[DFT-PBEsol] ordered TlBiTe₁.₅Se₀.₅ (#8): average bond length from Se to its 6 closest atoms = 3.090 Å, average bond length from Te to its 6 closest atoms = 3.233 Å
[DFT-PBEsol] ordered TlBiTe₀.₅Se₁.₅ (#8): average bond length from Se to its 6 closest atoms = 3.084 Å, average bond length from Te to its 6 closest atoms = 3.211 Å